[rev-vdW-DF2] Al-terminated NiAl(100) slab with one Mo atom substituted for Al in its uppermost atomic plane: height of Mo above the clean surface's top atoms = 0.22 Å, displacement of Mo from the lattice site = 0.22 Å, distance from Mo to the nearest Ni = 2.63 Å, distance from Mo to the nearest Al = 2.74 Å, Bader charge of Mo = -0.16 e, largest displacement of a host atom = 0.17 Å
[rev-vdW-DF2] Mo in place of one Ti atom 1.0 Å below the Si-terminated C49-TiSi2(021) surface, axes a < c < b (remark: the real surface would probably be partly covered by its own adatoms): height of Mo above the clean surface's top atoms = -1.26 Å, displacement of Mo from the lattice site = 0.21 Å, distance from Mo to the nearest Si = 2.48 Å, Bader charge of Mo = 0.20 e, largest displacement of a host atom = 0.13 Å